At the DD-r2SCAN level, Ag replacing Ga (AgGa) in α-GaN (minimum-energy configuration at every charge state) (remark: not checked against measurements) shows a relaxation volume (charge 0) of 7.4 Å³, a slope of the formation energy with tensile biaxial strain in the (001) plane (charge 0) of -161 meV/%, a slope of the formation energy with tensile strain under uniaxial stress along [100] (charge 0, minimum over orientations) of -68 meV/% and a slope of the formation energy with tensile strain under uniaxial stress along [100] (charge 0, maximum over orientations) of -26 meV/%. At the HSE06 level, Ar at an interstitial site (Ar<sub>i</sub>) in monoclinic HfO<sub>2</sub> (P2<sub>1</sub>/c) (at the lowest point of the migration energy curve) (remark: not checked against measurements) shows a relaxation volume (charge 0) of 11.7 Å³. At the HSE06 level, N on Si's site next to a vacancy of Si in 3C-SiC (F-43m) (in the lowest form on its migration path) (remark: a rival form or path lies close; not checked against measurements) shows a relaxation volume (charge -1, Fermi level at the valence band top) of -10.3 Å³ and a relaxation volume (charge -1, Fermi level at the conduction band bottom) of -9.8 Å³. According to DD-r2SCAN, Pt replacing Al (PtAl) in wurtzite AlN (minimum-energy configuration at every charge state) (remark: not checked against measurements) has a relaxation volume (charge 0) of 7.7 Å³, a slope of the formation energy with tensile biaxial strain in the (001) plane (charge 0) of -129 meV/% and a slope of the formation energy with tensile strain under uniaxial stress along [100] (charge 0) of -46 meV/%. At the r2SCAN level, Ru replacing Al (RuAl) in Al<sub>3</sub>Ti (I4/mmm) (Al 4d site, D0_22 structure) shows a relaxation volume (256-site supercell) of -2.4 Å³, a distance from the defect atom to the nearest Al atom of 2.68 Å and a Bader charge of the Ru defect atom of -2.76 e. According to HSE06, S replacing O (SO) in β-Ga<sub>2</sub>O<sub>3</sub> (C2/m) (minimum-energy configuration at every charge state) (remark: not checked against measurements) has a relaxation volume (charge +2, Fermi level at the valence band top) of 10.9 Å³, a relaxation volume (charge +2, Fermi level at the conduction band bottom) of 25.7 Å³, a slope of the formation energy with tensile biaxial strain in the (001) plane (charge +2, Fermi level at the valence band top) of -104 meV/% and a slope of the formation energy with tensile strain under uniaxial stress along [100] (charge +2, Fermi level at the valence band top) of 37 meV/%. At the DD-r2SCAN level, N replacing O (NO) in MgO (Fm-3m) (minimum-energy configuration at every charge state) (remark: not checked against measurements) shows a relaxation volume (charge +1, Fermi level at the valence band top) of 4.5 Å³ and a relaxation volume (charge +1, Fermi level at the conduction band bottom) of 14.9 Å³. At the DD-r2SCAN level, H at an interstitial site (H<sub>i</sub>) in HfSiO<sub>4</sub> (I4<sub>1</sub>/amd) (minimum-energy configuration at every charge state) (remark: not checked against measurements) shows a relaxation volume (charge +1, Fermi level at the valence band top) of 1.8 Å³, a relaxation volume (charge +1, Fermi level at the conduction band bottom) of 5.7 Å³, a slope of the formation energy with tensile biaxial strain in the (001) plane (charge +1, Fermi level at the valence band top) of -42 meV/%, a slope of the formation energy with tensile strain under uniaxial stress along [100] (charge +1, Fermi level at the valence band top, minimum over orientations) of -53 meV/% and a slope of the formation energy with tensile strain under uniaxial stress along [100] (charge +1, Fermi level at the valence band top, maximum over orientations) of 13 meV/%. According to HSE06, Pt replacing Zr (PtZr) in monoclinic ZrO<sub>2</sub> (minimum-energy configuration at every charge state) (remark: not checked against measurements) has a relaxation volume (charge 0) of -1.2 Å³, a slope of the formation energy with tensile biaxial strain in the (001) plane (charge 0) of 93 meV/% and a slope of the formation energy with tensile strain under uniaxial stress along [100] (charge 0) of -4 meV/%. At the DD-r2SCAN level, a vacancy of Sc next to interstitial H in cubic Sc2O3 (Ia-3) (in its lowest form at each charge) (remark: not checked against measurements) shows a relaxation volume (charge 0) of 4.3 Å³, a slope of the formation energy with tensile biaxial strain in the (001) plane (charge 0, minimum over orientations) of -105 meV/%, a slope of the formation energy with tensile biaxial strain in the (001) plane (charge 0, maximum over orientations) of 16 meV/%, a slope of the formation energy with tensile strain under uniaxial stress along [110] (charge 0, minimum over orientations) of -74 meV/% and a slope of the formation energy with tensile strain under uniaxial stress along [110] (charge 0, maximum over orientations) of 71 meV/%. According to DD-r2SCAN, C on Si's site next to interstitial F in diamond cubic Si (Fd-3m) (in its lowest form at each charge) has a relaxation volume (charge +1, Fermi level at the valence band top) of -12.1 Å³, a relaxation volume (charge +1, Fermi level at the conduction band bottom) of -14.8 Å³, a slope of the formation energy with tensile biaxial strain in the (001) plane (charge +1, Fermi level at the valence band top, minimum over orientations) of 76 meV/%, a slope of the formation energy with tensile biaxial strain in the (001) plane (charge +1, Fermi level at the valence band top, maximum over orientations) of 104 meV/%, a slope of the formation energy with tensile strain under uniaxial stress along [110] (charge +1, Fermi level at the valence band top, minimum over orientations) of -10 meV/% and a slope of the formation energy with tensile strain under uniaxial stress along [110] (charge +1, Fermi level at the valence band top, maximum over orientations) of 91 meV/%. At the r2SCAN level, B trapped at a vacancy of Ti in TiN (Fm-3m) (B next to 3 N) (remark: rough, from a coarse k-mesh) shows a relaxation volume of -0.4 Å³. At the r2SCAN level, substitutional Li (LiRu) in Ru (P6<sub>3</sub>/mmc) shows a relaxation volume (216-site supercell) of -1.2 Å³, a distance from the defect atom to the nearest Ru atom of 2.65 Å and a Bader charge of the Li defect atom of 0.83 e. According to r2SCAN, off-center O_Ag in Ag (Fm-3m) has a relaxation volume (216-site supercell) of -2.8 Å³, a distance from the defect atom to the nearest Ag atom of 2.30 Å, a displacement of the O defect atom from the center of its site of 1.05 Å and a Bader charge of the O defect atom of -0.98 e. At the HSE06 level, interstitial P in zinc-blende GaP (F-43m) (in its lowest form at each charge) (remark: not checked against measurements) shows a relaxation volume (charge 0) of 21.8 Å³, a slope of the formation energy with tensile biaxial strain in the (001) plane (charge 0, minimum over orientations) of -146 meV/%, a slope of the formation energy with tensile biaxial strain in the (001) plane (charge 0, maximum over orientations) of -117 meV/%, a slope of the formation energy with tensile strain under uniaxial stress along [110] (charge 0, minimum over orientations) of -118 meV/% and a slope of the formation energy with tensile strain under uniaxial stress along [110] (charge 0, maximum over orientations) of 4 meV/%. At the DD-r2SCAN level, C on Al's site next to N on O's site in alpha-Al2O3 (R-3c) (in its lowest form at each charge) (remark: not checked against measurements) shows a relaxation volume (charge -2, Fermi level at the valence band top) of 10.9 Å³, a relaxation volume (charge -2, Fermi level at the conduction band bottom) of -5.2 Å³, a slope of the formation energy with tensile biaxial strain in the (001) plane (charge -2, Fermi level at the valence band top) of -444 meV/%, a slope of the formation energy with tensile strain under uniaxial stress along [100] (charge -2, Fermi level at the valence band top, minimum over orientations) of -191 meV/% and a slope of the formation energy with tensile strain under uniaxial stress along [100] (charge -2, Fermi level at the valence band top, maximum over orientations) of -92 meV/%. At the HSE06 level, Rh replacing Ga (RhGa) in InGaZnO<sub>4</sub> (P2/m) (ordered cations, ground-state configuration in each charge state) (remark: not checked against measurements) shows a relaxation volume (charge 0) of 4.5 Å³. According to PBEsol, Ni at an interstitial site (Ni<sub>i</sub>) in hexagonal La<sub>2</sub>O<sub>3</sub> (at the lowest point of the migration energy curve) (remark: not checked against measurements) has a relaxation volume (charge 0) of 19.5 Å³. According to r2SCAN, substitutional S (SCu) in fcc Cu (remark: the same calculation in PBEsol missed its lab check) has a relaxation volume of 4.0 Å³, a slope of the formation energy with tensile biaxial strain in the (111) plane of -53 meV/% and a slope of the formation energy with tensile strain under uniaxial stress along [100] of -7 meV/%. According to DD-r2SCAN, Cr on In's site in bixbyite In2O3 (Ia-3) (in its lowest form at each charge) (remark: not checked against measurements) has a relaxation volume (charge 0) of -8.0 Å³. At the DD-r2SCAN level, Ag replacing Si (AgSi) in zinc-blende Si<sub>0.5</sub>Ge<sub>0.5</sub> (F-43m) (ordered alloy, lowest-energy configuration for each charge state) (remark: the spin is unsure; not checked against measurements) shows a relaxation volume (charge -1, Fermi level at the valence band top) of 7.0 Å³, a relaxation volume (charge -1, Fermi level at the conduction band bottom) of 9.6 Å³, a slope of the formation energy with tensile biaxial strain in the (001) plane (charge -1, Fermi level at the valence band top, minimum over orientations) of -86 meV/%, a slope of the formation energy with tensile biaxial strain in the (001) plane (charge -1, Fermi level at the valence band top, maximum over orientations) of -31 meV/%, a slope of the formation energy with tensile strain under uniaxial stress along [110] (charge -1, Fermi level at the valence band top, minimum over orientations) of -86 meV/% and a slope of the formation energy with tensile strain under uniaxial stress along [110] (charge -1, Fermi level at the valence band top, maximum over orientations) of 3 meV/%. According to r2SCAN, Ru at an interstitial site (Ru<sub>i</sub>) in ZB GaAs (minimum-energy configuration at every charge state) has a relaxation volume (charge +1, Fermi level at the valence band top) of 7.8 Å³, a relaxation volume (charge +1, Fermi level at the conduction band bottom) of 25.6 Å³, a slope of the formation energy with tensile biaxial strain in the (001) plane (charge +1, Fermi level at the valence band top, minimum over orientations) of -76 meV/%, a slope of the formation energy with tensile biaxial strain in the (001) plane (charge +1, Fermi level at the valence band top, maximum over orientations) of 30 meV/%, a slope of the formation energy with tensile strain under uniaxial stress along [110] (charge +1, Fermi level at the valence band top, minimum over orientations) of -37 meV/% and a slope of the formation energy with tensile strain under uniaxial stress along [110] (charge +1, Fermi level at the valence band top, maximum over orientations) of 15 meV/%. At the HSE06 level, the Ga-vacancy pair (GaHf–VO) in ordered Hf<sub>0.5</sub>Zr<sub>0.5</sub>O<sub>2</sub> (Pc) (ordered alloy, lowest-energy configuration for each charge state) (remark: not checked against measurements) shows a relaxation volume (charge +1, Fermi level at the valence band top) of -3.1 Å³, a relaxation volume (charge +1, Fermi level at the conduction band bottom) of -1.4 Å³, a slope of the formation energy with tensile biaxial strain in the (001) plane (charge +1, Fermi level at the valence band top) of 91 meV/% and a slope of the formation energy with tensile strain under uniaxial stress along [100] (charge +1, Fermi level at the valence band top) of 18 meV/%. According to r2SCAN, Mg on Si's site next to a vacancy of O in α-quartz SiO2 (P3221) (in its lowest form at each charge) (remark: not checked against measurements) has a relaxation volume (charge -2, Fermi level at the valence band top) of 11.3 Å³, a relaxation volume (charge -2, Fermi level at the conduction band bottom) of -18.5 Å³, a slope of the formation energy with tensile biaxial strain in the (001) plane (charge -2, Fermi level at the valence band top) of -57 meV/%, a slope of the formation energy with tensile strain under uniaxial stress along [100] (charge -2, Fermi level at the valence band top, minimum over orientations) of -40 meV/% and a slope of the formation energy with tensile strain under uniaxial stress along [100] (charge -2, Fermi level at the valence band top, maximum over orientations) of -6 meV/%.